DFT results

Crystal & Space group & Functional & Remark & Energy of mixing ΔE$_{mix}$ (reference states: SnGe$_4$Se$_3$Te$_2$ and SnGe$_4$S$_3$Te$_2$, both in space group I4mm) [meV per atom] \\
\hline
orthorhombic Ge$_8$S$_3$Se$_3$Sn$_2$Te$_4$ & Amm2 & PET-MAD-S 1.6 (machine-learned potential) & doubtful: the cell and its end members may not have kept one structure & 3.151 \\